At the r²SCAN level, ordered ScPtIn0.5Ga1.5 (Cm, #8) shows a G-modulus of 51.8 GPa, an E of 136 GPa, a negative ratio of transverse to axial strain of 0.31, a crystallographic density Dx of 9.38 g/cm^3, a hydrostatic bulk modulus of 121 GPa and an elastic anisotropy (universal index) of 0.90.
According to r²SCAN, Sc3Rh2Ir (P-3m1) has a G-modulus of 66.4 GPa, an E of 175 GPa, a negative ratio of transverse to axial strain of 0.32, a crystallographic density Dx of 8.91 g/cm^3, a hydrostatic bulk modulus of 160 GPa and an elastic anisotropy (universal index) of 0.00.
According to r²SCAN, the lutetium yttrium oxide Lu5Y3O12 (I2_12_12_1, #24) has a G-modulus of 71.4 GPa, an E of 186 GPa, a negative ratio of transverse to axial strain of 0.30, a crystallographic density Dx of 7.76 g/cm^3, a hydrostatic bulk modulus of 158 GPa and an elastic anisotropy (universal index) of 0.10.
According to r²SCAN, Pd2HfIn (Fm-3m) has a G-modulus of 38.4 GPa, an E of 107 GPa, a negative ratio of transverse to axial strain of 0.39, a crystallographic density Dx of 12 g/cm^3, a hydrostatic bulk modulus of 160 GPa and an elastic anisotropy (universal index) of 3.1.